ordered Cd0.5Zn0.5S0.5Se0.5 (Pmc21, orthorhombic) | r2SCAN meta-GGA | E_form -0.82 eV per atom
PdNiB (Pmn21, orthorhombic) | DFT (PBE) | near-Fermi-level density of states (DOS, window half-width ≈ 0.2 eV) 0.339 states/eV per atom
rubidium arsenide (P63/mmc, hexagonal), S_{As}, substituted fraction x = 1/6 | DFT (PBE) | near-Fermi-level density of states (DOS, window half-width ≈ 0.4 eV) 0.146 states/eV per atom
ordered Ta0.5Nb0.5As0.5P0.5 (Pc, monoclinic) | SevenNet-l3i5 (machine-learned potential) | V/N 16.9 Å³/atom
KLiMnO2 (C2/m) | PBE+U | highest spin magnetic moment among all atomic sites 4.482 μB
Ta7NbC2N2 (Pm) | DFT (PBEsol) | near-Fermi-level density of states (DOS, window half-width ≈ 0.4 eV) 0.361 states/eV per atom | mixing enthalpy with respect to P21/m Nb4CN and P21/m Ta4CN -9.178 meV per atom
cadmium telluride, (110) thin film, ≈9 Å thick, Te → Se substitution at the outermost Te sites | PBEsol+D3(BJ) | computed band gap E_g 1.04 eV
W4Se7Te (P3m1) | HSE06@PBE | computed largest gap near E_F 1.113 eV | computed gap between the highest occupied and lowest unoccupied levels 1.113 eV
MnFe2Pt2Ni7 (Pmm2), Cu substituting for Fe (next to 12 Ni), 25% Cu | DFT (PBE) | lattice constant a 3.645 Å | length of lattice vector b 3.681 Å | lattice constant c 10.84 Å | mean dopant-site bond length (CN = 12) 2.536 Å | volume change per atom -0.141 %
Na3Ag2F5 (Immm, orthorhombic) | HSE06@PBE | computed band gap E_g 2.84 eV
Mo3Co3Sn2Si2 (Pm) | DFT (PBEsol) | V/N 15.0 Å³/atom
BaAl4 (I4/mmm, tetragonal), (1 0 0) facet, 13.6 Å thick layer | DFT (PBEsol) | surface energy σ 0.89 J m⁻²